Computed values

Within PET-OMat-S (machine-learned potential), the (001) surface of PdNi2Sn4 (C2/m) (5.1 Å film) is found to have a surface energy of 0.81 J/m2.
Within WC, the Pd_{Al} defect in D03 Cu3Al (on 1 of 8 sublattice sites) (remark: doubtful: it includes the strain energy of another functional's geometry) is found to have a substitution energy of 0.49 eV.